First-principles data

optB88-vdW predicts that ordered TiW<sub>0.5</sub>Mo<sub>0.5</sub>Te<sub>4</sub> (space group P-6m2) (+1.6% [1-100] uniaxial strain, lateral dimensions fixed) has a computed band gap E<sub>g</sub> of 0.00 eV. PBE+D3(BJ) gives Sn<sub>2</sub>PtSe<sub>6</sub> (space group P-3m1) (uniaxial strain ∥ [11-20]: -2.4%) a computed band gap E<sub>g</sub> of 0.00 eV.